DFT results

Formula & Case & Functional & Length of the Cd–Se bond to the leaving group [Å] & abs(ν_imag) [cm^-1] & Cd-F distance (forming bond) [Å] & Bond angle between the attacking and departing groups [deg] \\
\hline
first transition state for Cd–Se bond cleavage in Cd(OH)(H2O)2-SeH (CdSe cluster model) by HF in water & 3 further explicit waters, etchant at 1 mol/L, a path on which the metal first binds the new group; at this point: Cd-F forms & B3LYP-D4/C-PCM & 2.591 & 65 & 2.743 & 98 \\